With the study of doping limits (r2SCAN, against HSE06's band edges), we obtain for delafossite AgAlO2 [R-3m] an n-type doping limit (E_CBM − E_F) of 0.56 eV and a p-type Fermi-level pinning energy above the valence-band maximum of -0.64 eV.

With the study of doping limits (r2SCAN+rVV10, against HSE06's band edges), we obtain for BiAsTeSe2 [R3m] an n-type doping limit (E_CBM − E_F) of 0.11 eV and a p-type Fermi-level pinning energy above the valence-band maximum of -0.07 eV.

With the study of doping limits (r2SCAN+rVV10, against HSE06's band edges), we obtain for defect chalcopyrite CdGa2Te4 [I-4] an n-type doping limit (E_CBM − E_F) of 0.63 eV, a p-type Fermi-level pinning energy above the valence-band maximum of 0.32 eV and a lesser of the p-type doping limit above E_V and the n-type doping limit below E_C of 0.32 eV.

Calculations on AgMg2GaS4 [I-42m] with the study of doping limits (r2SCAN, against HSE06's band edges) yield an n-type doping limit (E_CBM − E_F) of 0.84 eV, a p-type Fermi-level pinning energy above the valence-band maximum of 0.83 eV and a larger of the doping-limit offsets E_C − E_lim(n) and E_lim(p) − E_V of 0.84 eV.

Calculations on Cu2In2TeS3 [C2] with the study of doping limits (r2SCAN+rVV10, against HSE06's band edges) yield an n-type doping limit (E_CBM − E_F) of -0.09 eV, a p-type Fermi-level pinning energy above the valence-band maximum of -0.15 eV and a lesser of the p-type doping limit above E_V and the n-type doping limit below E_C of -0.15 eV.

Calculations on Ca3SbN [Pm-3m] with the study of doping limits (r2SCAN, against HSE06's band edges) yield an n-type doping limit (E_CBM − E_F) of -1.00 eV, a p-type Fermi-level pinning energy above the valence-band maximum of -0.33 eV and a lesser of the p-type doping limit above E_V and the n-type doping limit below E_C of -1.00 eV.

Calculations on Sc2ZrO5 [Cmc2_1] with the study of doping limits (r2SCAN, against HSE06's band edges) yield an n-type doping limit (E_CBM − E_F) of 1.14 eV and a p-type Fermi-level pinning energy above the valence-band maximum of 2.38 eV.

With the study of doping limits (r2SCAN+rVV10, against HSE06's band edges), we obtain for Al4AsP3 [Amm2] an n-type doping limit (E_CBM − E_F) of -0.99 eV, a p-type Fermi-level pinning energy above the valence-band maximum of -0.16 eV and a lesser of the p-type doping limit above E_V and the n-type doping limit below E_C of -0.99 eV.

Calculations on In2Sn3S7 [P21/m] with the study of doping limits (r2SCAN, against HSE06's band edges) yield an n-type doping limit (E_CBM − E_F) of 0.60 eV and a p-type Fermi-level pinning energy above the valence-band maximum of 0.56 eV.

With the study of doping limits (r2SCAN+rVV10, against HSE06's band edges), we obtain for wurtzite-derived orthorhombic ZnSnN2 [Pna2_1] an n-type doping limit (E_CBM − E_F) of -0.97 eV, a p-type Fermi-level pinning energy above the valence-band maximum of 0.90 eV and a lesser of the p-type doping limit above E_V and the n-type doping limit below E_C of -0.97 eV.

With the study of doping limits (r2SCAN, against HSE06's band edges), we obtain for Cu2CdSnTe3S [Cm] an n-type doping limit (E_CBM − E_F) of 0.19 eV, a p-type Fermi-level pinning energy above the valence-band maximum of 0.02 eV and a larger of the doping-limit offsets E_C − E_lim(n) and E_lim(p) − E_V of 0.19 eV.

With the study of doping limits (r2SCAN+rVV10, against HSE06's band edges), we obtain for Mg2SeS [P-4m2] an n-type doping limit (E_CBM − E_F) of -0.74 eV, a p-type Fermi-level pinning energy above the valence-band maximum of 0.38 eV and a lesser of the p-type doping limit above E_V and the n-type doping limit below E_C of -0.74 eV.

Calculations on Ge(TeO3)2 [P21/c] with the study of doping limits (r2SCAN, against HSE06's band edges) yield an n-type doping limit (E_CBM − E_F) of 1.10 eV and a p-type Fermi-level pinning energy above the valence-band maximum of 1.84 eV.

Calculations on GaGeO3 [P-31m] with the study of doping limits (r2SCAN, against HSE06's band edges) yield an n-type doping limit (E_CBM − E_F) of 0.68 eV, a p-type Fermi-level pinning energy above the valence-band maximum of 2.26 eV and a lesser of the p-type doping limit above E_V and the n-type doping limit below E_C of 0.68 eV.

With the study of doping limits (r2SCAN, against HSE06's band edges), we obtain for chalcopyrite LiGaTe2 [I-42d] an n-type doping limit (E_CBM − E_F) of 0.85 eV, a p-type Fermi-level pinning energy above the valence-band maximum of 0.18 eV and a lesser of the p-type doping limit above E_V and the n-type doping limit below E_C of 0.18 eV.

Calculations on InAlP2 [P-4m2] with the study of doping limits (r2SCAN, against HSE06's band edges) yield an n-type doping limit (E_CBM − E_F) of -0.26 eV, a p-type Fermi-level pinning energy above the valence-band maximum of -0.17 eV and a lesser of the p-type doping limit above E_V and the n-type doping limit below E_C of -0.26 eV.

With the study of doping limits (r2SCAN, against HSE06's band edges), we obtain for chalcopyrite CuGaS2 an n-type doping limit (E_CBM − E_F) of 0.71 eV, a p-type Fermi-level pinning energy above the valence-band maximum of -0.33 eV and a larger of the doping-limit offsets E_C − E_lim(n) and E_lim(p) − E_V of 0.71 eV.

Calculations on SrCaSn [Pnma] with the study of doping limits (r2SCAN, against HSE06's band edges) yield an n-type doping limit (E_CBM − E_F) of -0.75 eV, a p-type Fermi-level pinning energy above the valence-band maximum of -0.58 eV and a larger of the doping-limit offsets E_C − E_lim(n) and E_lim(p) − E_V of -0.58 eV.

Calculations on Na3VO3S [R3c] with the study of doping limits (r2SCAN, against HSE06's band edges) yield an n-type doping limit (E_CBM − E_F) of 0.384 eV and a p-type Fermi-level pinning energy above the valence-band maximum of 1.03 eV.

Calculations on CaCd2Se2S [Cmc2_1] with the study of doping limits (r2SCAN+rVV10, against HSE06's band edges) yield an n-type doping limit (E_CBM − E_F) of 0.09 eV, a p-type Fermi-level pinning energy above the valence-band maximum of 0.31 eV and a lesser of the p-type doping limit above E_V and the n-type doping limit below E_C of 0.09 eV.

Calculations on defect chalcopyrite HgAl2Te4 with the study of doping limits (r2SCAN+rVV10, against HSE06's band edges) yield an n-type doping limit (E_CBM − E_F) of 0.35 eV, a p-type Fermi-level pinning energy above the valence-band maximum of 0.37 eV and a lesser of the p-type doping limit above E_V and the n-type doping limit below E_C of 0.35 eV.

Calculations on AgZnInTe3 [Cm] with the study of doping limits (r2SCAN, against HSE06's band edges) yield an n-type doping limit (E_CBM − E_F) of 0.169 eV and a p-type Fermi-level pinning energy above the valence-band maximum of -0.07 eV.

With the study of doping limits (r2SCAN, against HSE06's band edges), we obtain for K2MgSnTe4 [I-42m] an n-type doping limit (E_CBM − E_F) of 0.02 eV.

With the study of doping limits (r2SCAN+rVV10, against HSE06's band edges), we obtain for RbCd(NO2)3 [R3] an n-type doping limit (E_CBM − E_F) of 1.64 eV.

Calculations on Sr2Zn3O5 [Immm] with the study of doping limits (r2SCAN, against HSE06's band edges) yield an n-type doping limit (E_CBM − E_F) of -0.37 eV, a p-type Fermi-level pinning energy above the valence-band maximum of 0.37 eV and a lesser of the p-type doping limit above E_V and the n-type doping limit below E_C of -0.37 eV.

With the study of doping limits (r2SCAN+rVV10, against HSE06's band edges), we obtain for NaAg3TiTe4 [P-43m] an n-type doping limit (E_CBM − E_F) of 1.07 eV, a p-type Fermi-level pinning energy above the valence-band maximum of 0.00 eV and a lesser of the p-type doping limit above E_V and the n-type doping limit below E_C of 0.00 eV.

Calculations on KMgBi [P4/nmm] with the study of doping limits (r2SCAN, against HSE06's band edges) yield an n-type doping limit (E_CBM − E_F) of -0.667 eV and a p-type Fermi-level pinning energy above the valence-band maximum of -0.61 eV.

Calculations on Tl2ThSe3 [P2_1/m] with the study of doping limits (r2SCAN+rVV10, against HSE06's band edges) yield an n-type doping limit (E_CBM − E_F) of 0.58 eV and a p-type Fermi-level pinning energy above the valence-band maximum of -0.11 eV.

Calculations on CaGe(BO3)2 [R-3] with the study of doping limits (r2SCAN, against HSE06's band edges) yield an n-type doping limit (E_CBM − E_F) of 1.51 eV, a p-type Fermi-level pinning energy above the valence-band maximum of 1.47 eV and a lesser of the p-type doping limit above E_V and the n-type doping limit below E_C of 1.47 eV.

Calculations on Zn4TeSe2S [I-42m] with the study of doping limits (r2SCAN, against HSE06's band edges) yield an n-type doping limit (E_CBM − E_F) of -0.01 eV and a p-type Fermi-level pinning energy above the valence-band maximum of -0.33 eV.

Calculations on CdSO4 [Cmcm] with the study of doping limits (r2SCAN, against HSE06's band edges) yield an n-type doping limit (E_CBM − E_F) of 0.75 eV and a p-type Fermi-level pinning energy above the valence-band maximum of 0.81 eV.

Calculations on orthorhombic MgGeN2 [Pna21] with the study of doping limits (r2SCAN+rVV10, against HSE06's band edges) yield an n-type doping limit (E_CBM − E_F) of 0.636 eV and a p-type Fermi-level pinning energy above the valence-band maximum of 1.13 eV.